Computed values

HSE06 (partly with r2SCAN force constants) + T-matrix and Boltzmann transport gives Se_C in 3C-silicon carbide (charge +2, no free-carrier scattering, 1e20 defects/cm³) (remark: the same calculation in r2SCAN missed its lab check on dopants that give free carriers; the defect's scattering is probably a little low; may not be converged in the phonon mesh) a 200 K lattice thermal conductivity of 305 W m-1 K-1, a 400 K lattice thermal conductivity of 175 W m-1 K-1 and a 600 K lattice thermal conductivity of 126 W m-1 K-1.

HSE06 (partly with r2SCAN force constants) + T-matrix and Boltzmann transport predicts that the Zn vacancy in ZnInGaO4 (indium gallium zinc oxide) [R3m, no. 160] (ordered model, charge -2, no free-carrier scattering, 1e20 defects/cm³, averaged over directions) (remark: the same calculation in r2SCAN missed its lab check on dopants that give free carriers; the defect's scattering is probably a little low; the real, disordered material conducts heat much less well; a lower structure may have been missed; this charge state may not be the stable one) has a 200 K lattice thermal conductivity of 29.4 W m-1 K-1, a 400 K lattice thermal conductivity of 14.2 W m-1 K-1 and a 600 K lattice thermal conductivity of 9.50 W m-1 K-1.